DFT results

Ir₃B₂ (Fdd2, no. 43) by DFT (r2SCAN) -> shear modulus 87 GPa, Young's modulus 238 GPa
AgZnInTe₃ (I4̄2d, no. 122) by r2SCAN+rVV10 -> shear modulus 17 GPa, Young's modulus 45 GPa
TiMnIr₂ (Fm3̄m, no. 225) by DFT (r2SCAN) -> shear modulus 105 GPa, Young's modulus 274 GPa
CrMn₆Ge₆ (P6/mmm, no. 191) by DFT (r2SCAN) -> shear modulus 84 GPa, Young's modulus 208 GPa
Ca₂NiTeO₆ (P2₁/c, no. 14) by r2SCAN+U -> shear modulus 74 GPa, Young's modulus 190 GPa
TaNi₃Pt₄ (I4/mmm, no. 139) by DFT (r2SCAN) -> shear modulus 103 GPa, Young's modulus 270 GPa
SrPd₄Au₈ (I4/mmm, no. 139) by DFT (r2SCAN) -> shear modulus 32 GPa, Young's modulus 89 GPa
V₆CrGa (Pm3̄, no. 200) by DFT (r2SCAN) -> shear modulus 90 GPa, Young's modulus 230 GPa
Pt₁₅HfSe₁₆ (Fmm2, no. 42) by DFT (r2SCAN) -> shear modulus 19 GPa, Young's modulus 55 GPa
Ba2CuO3 (Immm) by DFT (r2SCAN) -> shear modulus 41 GPa, Young's modulus 107 GPa
Ba₃Ti₃O₈ (C2/m, no. 12) by DFT (r2SCAN) -> shear modulus 89 GPa, Young's modulus 222 GPa
Ba3ZnGe2 (Pnma) by DFT (r2SCAN) -> shear modulus 13 GPa, Young's modulus 34 GPa
Mg3(BO3)F3 (P63/m) by r2SCAN+rVV10 -> shear modulus 68 GPa, Young's modulus 171 GPa
Zn₂Mn₂Nb₂O₉ (P3̄c1, no. 165) by DFT (r2SCAN) -> shear modulus 52 GPa, Young's modulus 139 GPa
CrOCl (Pmmn, no. 59) by r2SCAN+rVV10 -> shear modulus 36 GPa, Young's modulus 87 GPa
NiCu15 (P-6m2) by DFT (r2SCAN) -> shear modulus 54 GPa, Young's modulus 145 GPa